| Crystal | Case | Functional | Remark | Vertical emission energy for radiative electron capture by the +2 state [eV] |
|---|---|---|---|---|
| wurtzite BeO | molybdenum substituting for beryllium | r2SCAN with HSE06 band edges | an unsure finite-size correction; such peaks were too low in GaN | 4.32 |